Computed values

[r2SCAN] orthorhombic Mg4La2PdAu [Amm2]: density of states N(E) averaged over approximately E_F ± 0.4 eV = 0.574 states/eV per atom